Computed values

[r2SCAN, with faces that a learned potential relaxed and DFT didn't] AlTiN2 (space group P4/mmm), face: (0 0 1): E_form of a 5 nm particle from MLFF-relaxed slabs not re-relaxed in DFT = -1.376 eV per atom
[r2SCAN+rVV10] MnTi4S8 (space group P-3m1): calculated E_gap = 0.00 eV